First-principles data

Calculations on TiNb₃Al₁₂ (space group Im3̄m, #229) with N12-SX (remark: doubtful: it includes the strain energy of another functional's geometry) yield an enthalpy of mixing ΔH_mix from the Pm3̄m end members TiAl₃ and NbAl₃ of 0.602 meV atom⁻¹.